First-principles data

crystal & symmetry & theory & result \\
\hline
ordered W$_{0.5}$Mo$_{0.5}$SeS & P$\bar{6}$m2, No. 187 & r²SCAN+rVV10 & cell volume per atom 19.3 Å^3/atom \\
GaYZn$_2$ & P6$_3$/mmc, No. 194 & DFT-r2SCAN & cell volume per atom 18.5 Å^3/atom \\
Hf$_6$In$_2$S & Fm$\bar{3}$m, No. 225 & DFT-r2SCAN & bulk modulus 114 GPa \\
BeC$_4$K$_2$O$_8$ & Pnma, No. 62 & DFT-r2SCAN & average electron effective mass 19.00 m0 \\